DFT results

- TiWC2 in R-3m: rev-vdW-DF2 electronic DOS in a window of about ±0.2 eV centered on the Fermi energy 0.320 states/eV per atom, avg. Fermi velocity v_F 5.934 10⁵ m/s
- Ti5V3 in P4/mmm: r2SCAN-L electronic DOS in a window of about ±0.2 eV centered on the Fermi energy 2.086 states/eV per atom
- Fe2TaZr in P4/mmm, on the lattice of ZrTaRu2: HSE electronic DOS in a window of about ±0.2 eV centered on the Fermi energy 0.605 states/eV per atom, electron spin polarization in an energy window around E_F -28.28 %, maximum local spin moment 2.806 μB
- Lu2PbI2 in R-3m, -2.25% biaxial strain in the (0001) plane: optB88-vdW electronic DOS in a window of about ±0.2 eV centered on the Fermi energy 0.217 states/eV per atom, strain energy 7.243 meV atom⁻¹, average in-plane stress (tensile positive) -1.455 GPa